Crystal  Symmetry  observed  Method  ΔHf [eV atom⁻¹]
CsTiI3  P63/mmc  -  r²SCAN+rVV10  -1.31
Cs3Mn2F9  C2  -  r²SCAN+U+rVV10  -2.95
Ga2S3  Cmc21  Ga2S3 (Cc): formation enthalpy -122.8 kcal/mol (298 K)  r²SCAN  -0.74
Lu3BiO4Cl4  P4mm  -  r²SCAN+rVV10  -2.92
U11C4S4  C2/m  -  r²SCAN  -0.81
RbMnCl4  P-1  -  r²SCAN+U+rVV10  -1.62
Ba4CeMn3O12  R-3m  -  r²SCAN+U  -2.81
Cs2HgO2  I4/mmm  -  GGA-PBE  -1.04